Computed values

Q: What does harmonic transition-state theory on optB88-vdW//rev-vdW-DF2 give for the reaction Ru(chd)(CO)3* → Ru(CO)3* + chd* on Ru(10-15) precovered with 11.8 H per nm² (1.69 nm² cell, chd: 1,3-cyclohexadiene) (remark: the same calculation in rev-vdW-DF2 missed its lab check on clean surfaces' barriers; an adsorbed state may be short-lived; DFT didn't follow the whole path; may be too fast, as any rise to the separated fragments isn't counted)?
A: The log10 of the forward rate constant in s⁻¹ (200 °C) is 2.6, the log10 of the forward rate constant in s⁻¹ (300 °C) is 4.8 and the log10 of the forward rate constant in s⁻¹ (400 °C) is 6.4.